Computed values

At the r2SCAN meta-GGA level, Mo at the Σ5 (210)[001] symmetric tilt grain boundary in bcc W (solute coverage of 1.11 nm⁻²) (remark: this method missed its lab check) shows a segregation energy at the most favorable segregation site, referenced to the lowest-energy bulk W site (negative means segregation is favorable) of -0.23 eV.